Computed values

| crystal | space group | system | functional | isotropic aggregate V$_S$ [km s⁻¹] | Θ$_D$ (elastic) [K] |
|---|---|---|---|---|---|
| tetragonal AlIn$_2$PAs$_2$ | I$\bar{4}$m2 | - | PBEsol | 2.609 | 294.6 |
| Nb2FeRuSb2 | P-4m2 | - | PET-OMAD-S (machine-learned potential) | 2.760 | 350.7 |
| cristobalite-type boron arsenate | - | biaxially strained by +1.5% in the (001) plane | PBEsol | 3.400 | 489.7 |